Computed values

CuTiSnS4 (space group Imma, no. 74) / r²SCAN / net magnetization 0.00 μB/atom
TlMgFe2Cl8 (space group P-1, no. 2) / r2SCAN+U+rVV10 / net magnetization 0.75 μB/atom
HgPdRh2O6 (space group Cmmm, no. 65) / r²SCAN / net magnetization 0.13 μB/atom
PbInNpBr6 (space group P-31c, no. 163) / r2SCAN+rVV10 / net magnetization 0.00 μB/atom
CaAg2NpS4 (space group I-4m2, no. 119) / r²SCAN / net magnetization 0.38 μB/atom
Co2MnSe6 (space group C2/m, no. 12) / r2SCAN+rVV10 / net magnetization 0.00 μB/atom
K2MnSnF6 (space group R-3, no. 148) / r2SCAN+U / net magnetization 0.00 μB/atom
CeRuH4 (space group Cmcm, no. 63) / r²SCAN / net magnetization 0.19 μB/atom
Sc2Mg3Co2 (space group Cmmm, no. 65) / r²SCAN / net magnetization 0.00 μB/atom
AgCu5F12 (space group P-1, no. 2) / r2SCAN+U / net magnetization 0.00 μB/atom
Ba2Sr3Mg4 (space group P-3m1, no. 164) / r²SCAN / net magnetization 0.09 μB/atom
Ni4IrPt4 (space group I4/mmm) / r²SCAN / net magnetization 0.69 μB/atom
Rh9PdPt2 (space group P4/mmm) / r²SCAN / net magnetization 0.18 μB/atom
CaFe2(P2O7)2 (space group P-1, no. 2) / r2SCAN+U / net magnetization 0.00 μB/atom
K2Zn2MnS4 (space group C2/m) / r²SCAN / net magnetization 0.00 μB/atom
La3NiSn2 (space group Pnma, no. 62) / r²SCAN / net magnetization 0.16 μB/atom
TlMn2Br6 (space group P-31m, no. 162) / r2SCAN+U+rVV10 / net magnetization 0.00 μB/atom
FeNi2Pt9 (space group P4/mmm, no. 123) / r²SCAN / net magnetization 0.68 μB/atom
Ca2ZnRuO6 (space group C2/m) / r²SCAN / net magnetization 0.20 μB/atom
Sc3As (space group Cmcm, no. 63) / r²SCAN / net magnetization 0.00 μB/atom
Rb3AcF7 (space group Cm) / r²SCAN / net magnetization 0.09 μB/atom
CoCr2Ti3(PO4)6 (space group P1, no. 1) / r2SCAN+U / net magnetization 0.31 μB/atom
ScFe6Ga6 (space group Immm, no. 71) / r²SCAN / net magnetization 1.00 μB/atom
HgCrSbCl6 (space group P312, no. 149) / r2SCAN+U+rVV10 / net magnetization 0.00 μB/atom